Computed values

dimolybdenum carbide (Pbcn), Os_i diffusion, axes a < c < b
functional: r²SCAN
q_Bader(Os) at the transition state: -0.39 e
magnetic moment of Os at the transition state: 0 μ_B
saddle-point relaxation volume: 16.6 Å³
d_min(Os-C) at the TS: 2.19 Å
d_min(Os-Mo) at the TS: 2.32 Å

amorphous In-Ga-Zn-O (In:Ga:Zn = 10:1:1), In atom (with a share of the trapped electrons; neighbours O at 2.18, 2.19 and 2.29 Å; H at 1.86 Å; nearest metal Ga at 2.76 Å; 1.4 Å from the defect) at an O vacancy with one H 2.5 Å away (charge -1; as H on metal; the missing O was bonded to 2 In and 1 Ga; the metals nearest to the vacant site are In at 1.4 Å, Ga at 1.6 Å, In at 2.2 Å, In at 3.2 Å and In at 3.5 Å)
functional: LAK ΔSCF on r²SCAN geometries
remark: not checked against measurements; a learned potential made the glass; metals trap two of the electrons, and in HSE06 such forms are almost never as stable as charge +1; without the cell's charged background, about 0.2 eV higher per unit of positive charge
In 3d XPS binding energy shift vs. the mean over In atoms in the defect-free film: 0.07 eV

hydroxylated m-HfO2(-111) (2.3 terminal OH and 2.3 μ-OH per nm²), band of the Mo-O stretch of OH bonded to Mo (one mode per cell) at the reacting site after the step O-MoO2Cl* + H2O → O-MoO2(OH)* + HCl (earlier: MoO2Cl2 binds at O-H and loses Cl as HCl), 1.3 nm² cell
functional: PBEsol
remark: the product may have lower forms
average length of the stretching bonds: 1.871 Å

gaseous Pt(vtms)(CO)2, name: dicarbonyl(vinyltrimethylsilane)platinum
functional: PBE0-D3(BJ)//ωB97X-D3(BJ)
remark: not checked against measurements
vertical ionisation energy (VIE): 8.70 eV
IP_ad: 8.06 eV
EA_vert: 0.45 eV
adiabatic electron affinity (EA_a): 0.66 eV
first VDE of the corresponding monoanion: 0.81 eV

Cl_O in amorphous In-Ga oxide (In:Ga = 1:5), mean over sites
functional: HSE06 (relaxed in HSE06)
remark: a learned potential made the glass; not checked against measurements; the sites that gave a value needn't be typical
Fermi level, counted upwards from the conduction band minimum, at which the ion takes two electrons and parts into a neutral O vacancy and a distant ion (charge +1): 0.44 eV

TiO2(001) (anatase, hydroxylated, terminal OH at 4.7 nm⁻²), surface Ti atom (bonded to 4 O, and to O of the adsorbate; 1.5 Å below the adsorbate-free surface's top heavy atom) beside the adsorbed product of the step OH* + tBuOH → OtBu* + H2O, coverage 0.78 per nm²
functional: HSE06 ΔSCF on r²SCAN+rVV10 geometries
remark: the real surface's full reconstruction is left out; the product may have lower forms; less sure for a transition metal in a compound
E_B(Ti 2p3/2) − E_B(substrate Ti 2p3/2): -0.48 eV

aqueous Si-O scission with the HF/H3O⁺ pair as the etchant (SiH(GeH3)2-OH cluster for SiGe), 3 further explicit waters, etchant at 1 mol/L, its parts already together, associative path
functional: PBE0-D3(BJ)/SMD//B3LYP-D4
remark: this method missed its lab check; no saddle was found, so a constrained structure stands in for it
G_rel(TS2) at 25 °C (Si–O bond rupture, isolated reactants = 0): 23.3 kJ mol⁻¹

cubic Sc2O3 (Ia-3), interstitial He, in the lowest form on its migration path
functional: HSE06
remark: not checked against measurements
defect relaxation volume for q = 0: 2.7 Å³

HfZrO4 (Pc), Mn on Hf's site, polar orthorhombic phase, Hf and Zr in alternate (001) planes, charge +1, spin 2, about C1 symmetry, nucleus: Hf with 7 O at 2.02 to 2.35 Å, 3.32 Å from the atom with the most spin
functional: HSE06
remark: hardly checked against measurements for such a metal; a state with opposed spins is lower; the ground state is unsure; the isotropic part lacks core polarization
A_iso(¹⁷⁷Hf): 2.66 MHz
dipolar ¹⁷⁷Hf hyperfine coupling constant T (A∥ = a_iso + 2T): 0.26 MHz

aqueous cleavage of the Sn-O bond of Sn(OH)3-OZn(OH)(H2O)2 (a cluster model of an oxide of In, Ga, Zn or Sn, such as IGZO or ITO) by H2O2 (keeping its O-O bond), 3 further explicit waters, etchant at 1 mol/L, an alternative to the lowest path found, a path on which the metal first binds the new group
functional: ωB97M-V/SMD//B3LYP-D4
remark: this method missed its lab check; the metal has fewer neighbors than in many solids, so may react far more easily than its film; the metal may hold too few waters; ωB97M-V's barriers on metals are below measured ones; forms with a further bridge, which can be much lower, were left out
Gibbs free energy of activation ΔG‡ at 25 °C for the greatest climb from the reactants or any previously reached minimum: 51.3 kJ mol⁻¹

a single Cr adatom at an A step (with a square microfacet) of Pd(111)
functional: PBEsol
d_NN(Pd) at the step foot: 2.43 Å
atoms-in-molecules (Bader) charge at the step foot: 0.85 e
size of the Hirshfeld local spin moment at the step foot: 3.26 μ_B

near-interface In vacancy at Al2O3 on cation-terminated In0.5Ga0.5As(001), 9.3 Å into the In0.5Ga0.5As from interface 2, the lower cation-terminated (001) face of In0.5Ga0.5As against Al2O3, at a site bonded to 4 As
functional: r²SCAN
remark: one site in one model; the same calculation in HSE06 missed its lab check
effective U for charge state -2: 0.28 eV